We ran HSEsol on NiAg₂Al₄ (I4mm) and found that its calculated E_gap is 0.00 eV.
When Zn4SnSi3P8 (C2) is calculated with HSE06, the calculated E_gap is 2.02 eV.
When the (010) Si₂CGe surface (Cm) (6.6 Å thick) is calculated with HSE06, the calculated E_gap is 0.92 eV.
When Cu₄SnGeTe₆ (Cm) is calculated with LDA, the calculated E_gap is 0.00 eV.